Task: estimate the HSE06 result for monoclinic InTlBa2Sb2 (Cm) (remark: doubtful: it includes the strain energy of another functional's geometry).
Answer: mixing enthalpy with respect to P63mc BaTlSb and P63mc BaInSb 1.179 meV/atom